{"formula": "GaCl₃ on hydroxylated α-cristobalite SiO₂(101) with 4.9 Q3 silanols per nm²", "case": "not dissociated, surface concentration 0.61E14 cm-2", "xc": "RPBE-D3//r2SCAN+rVV10", "remark": "the same calculation in r2SCAN+rVV10 missed its lab check; counts from the monomer, though the vapour can be largely dimers", "adsorption energy (negative if bound) [eV]": -0.97}